DFT results

Calculations on the (001) surface of GeNbS (space group P4/nmm) with r2SCAN+rVV10 yield a surface formation energy of 0.57 J/m2. With PBE, we obtain for the (10-11) facet of CeRh3B2 (cerium rhodium boride) (space group P6/mmm, #191) a surface formation energy of 1.69 J/m2. Calculations on the (211) surface of BaPd3 (space group Pm-3m) with PBE (remark: perhaps lowered by a distortion) yield a surface formation energy of 0.33 J/m2. Calculations on the (1 0 0) facet of rock salt UN with PBE yield a surface formation energy of 1.75 J/m2. With r2SCAN+rVV10, we obtain for the (0 0 1) facet of SrRuP (strontium ruthenium phosphide) (space group P4/nmm, #129) a surface formation energy of 0.49 J/m2. Calculations on the (11-21) facet of LaRu3B2 (lanthanum ruthenium boride) (space group P6/mmm, #191) with PBE yield a surface formation energy of 1.83 J/m2. With r²SCAN, we obtain for the (0001) facet of intermetallic LaPd2In (space group P6_3/mmc, #194) a surface formation energy of 1.09 J/m2. Calculations on the (110) surface of Ra3SbO (space group Pm-3m) with r2SCAN+rVV10 yield a surface formation energy of 0.33 J/m2. Calculations on the (10-10) surface of BaCuSb (space group P63/mmc) with r²SCAN yield a surface formation energy of 0.61 J/m2. With PBE, we obtain for the (0 0 1) facet of intermetallic Cs2Cu6Au9 (space group P4/mmm, #123) a surface formation energy of 0.22 J/m2. With r²SCAN, we obtain for the (0001) facet of NiSi3As (space group P-3m1, #164) (another cut, no spin) a surface formation energy of 0.04 J/m2. Calculations on the (1 0 1) facet of intermetallic BaAg2Sn2 (space group I4/mmm, #139) with PBE yield a surface formation energy of 0.60 J/m2. With r2SCAN+rVV10, we obtain for the (1 0 1) facet of KNa2CuO2 (potassium sodium copper oxide) (space group I4mm, #107) (remark: may be polar) a surface formation energy of 0.60 J/m2. Calculations on the (0001) facet of BaNiTeO6 (space group P312, #149) (another cut, no spin) with r2SCAN+rVV10 (remark: may be polar) yield a surface formation energy of 1.58 J/m2. With PBE, we obtain for the (10-11) facet of BaAgAs (barium silver arsenide) (space group P6_3/mmc, #194) a surface formation energy of 0.59 J/m2. Calculations on the (1 0 0) facet of Y3PbB (yttrium lead boride) (space group Pm-3m, #221) with r²SCAN yield a surface formation energy of 1.12 J/m2. With r²SCAN, we obtain for the (101) surface of marcasite FeS2 (space group Pnnm) (no spin) a surface formation energy of 0.99 J/m2. Calculations on the (1 0 1) facet of intermetallic BaAuSn3 (space group I4mm, #107) with PBE yield a surface formation energy of 0.54 J/m2. Calculations on the (0 1 0) facet of WOSe3 (space group C2/c, #15) with r2SCAN+rVV10 yield a surface formation energy of 0.13 J/m2. Calculations on the (0 0 1) facet of TbRu2Al2B (terbium ruthenium aluminum boride) (space group P4/mmm, #123) with r²SCAN yield a surface formation energy of 1.58 J/m2. Calculations on the (1 1 1) facet of Li2AuGe (lithium gold germanide) (space group F-43m, #216) with PBE yield a surface formation energy of 0.55 J/m2. With r²SCAN, we obtain for the (2 1 0) facet of half-Heusler YPdBi (space group F-43m, #216) a surface formation energy of 1.15 J/m2. Calculations on the (1 0 1) facet of Hf2Si (hafnium silicide) (space group I4/mcm, #140) with r²SCAN yield a surface formation energy of 2.32 J/m2. With r²SCAN, we obtain for the (1 0 0) facet of BeAl2O4 (beryllium aluminum oxide) (space group Fd-3m, #227) a surface formation energy of 2.19 J/m2.